Computed values

## amorphous InGaZnO4 of low density (5.24 g/cm³), O vacancy (charge +1; the missing O was bonded to 2 Ga and 1 Zn; nearest metals Ga at 1.7 Å, Ga at 1.8 Å, Zn at 3.3 Å, Ga at 3.9 Å and In at 3.9 Å)
HSE06 on r2SCAN geometries results
remark: not checked against measurements; a learned potential made the glass; this form is never the stable one in HSE06
standard deviation of the full EPR spectrum due to In, Ga and H hyperfine splittings: 76.1 mT
standard deviation of the full EPR spectrum due to In, Ga and H hyperfine splittings excluding the largest-contributing nucleus: 13.8 mT
fractional spin participation ratio in a supercell of approximately 170 atoms: 0.034